Calculated properties

Crystal & Symmetry & Case & Method & Result \\
\hline
rhombohedral V$_3$Co$_4$Zn & R$\bar{3}$m & lattice parameters set to Ti$_3$Co$_4$Zn values & r²SCAN+rVV10 & density of states within about 0.2 eV of the Fermi level 0.627 states/eV per atom; spin polarisation near the Fermi level 96.15 %; largest spin moment on one atom 1.528 μB \\
Ti2Cr3Mo & R-3m & - & MACE-MPA-0 (machine-learned potential) & volume 14.3 Å³/atom \\